Formula & Symmetry & Functional & E$_f$ [eV/atom] \\
\hline
BaSnS2 & C2/c & DFT-PBEsol & -1.31 \\
KW7Si6N18 & C2/m & DFT-r2SCAN & -0.91 \\
Ca$_3$Au$_2$Ga$_9$ & Immm, orthorhombic & DFT-r2SCAN & -0.50 \\
CsAg$_2$VSeS$_3$ & Ama2, orthorhombic & r2SCAN+rVV10 & -0.79 \\